| Crystal | Symmetry | System | Method | Remark | Result |
|---|---|---|---|---|---|
| diamond cubic Si | Fd-3m | Sn on Si's site next to interstitial N, net spin 0 μB at charge +1 and 1 μB at charge 0 | DD-r²SCAN | such barriers missed their lab check, and real ones can be far lower | Marcus capture barrier (electron capture at charge +1) 0.54 eV; classical capture barrier from the configuration-coordinate curves (hole capture at charge 0) 0.64 eV; Marcus capture barrier (hole capture at charge 0) 0.47 eV |
| rutile (TiO2) | - | Cu-for-Ti substitution (Cu_{Ti}), overall spin moment 2 μB when the defect charge is -1, 1 μB when it is -2 | r2SCAN | depends on the cell's size; the host also self-traps holes; such barriers missed their lab check, and real ones can be far lower | Marcus capture barrier (hole capture at charge -2) 0.00 eV |
| 4H-SiC | P63mc | B on C's site next to Mg on Si's site, on the quasi-cubic site of C and the quasi-cubic site of Si, net spin 1 μB at charge +2 and 2 μB at charge +1 | HISS | it has rearranged away from the named sites; one charge is never the lowest (negative U); the same atoms are lower as another defect; such barriers missed their lab check, and real ones can be far lower | Marcus capture barrier (electron capture at charge +2) 0.99 eV; Marcus capture barrier (hole capture at charge +1) 0.76 eV |
| baddeleyite (ZrO2) | - | Tc-for-Zr substitution (Tc_{Zr}), M_tot = 2 μ_B at q = -3, M_tot = 1 μ_B at q = -4, metastable state at q = -3 | DD-r²SCAN | one charge is never the lowest (negative U); the carrier changes its orbital on the way; one vibration describes it poorly; such barriers missed their lab check, and real ones can be far lower | Marcus capture barrier (electron capture at charge -3) 0.05 eV |
| beta-Ga2O3 | C2/m | C–vacancy defect pair (C_{O}–Vac_{O}), O sites: CN = 3 to Ga, d_avg = 1.91 Å, and CN = 4 to Ga, d_avg = 2.01 Å, M = 1 μB (q = -1), 0 μB (q = -2), metastable at q = -2 | HSE06 | one charge is never the lowest (negative U); the host also self-traps holes; such barriers missed their lab check, and real ones can be far lower | Marcus capture barrier (hole capture at charge -2) 1.93 eV |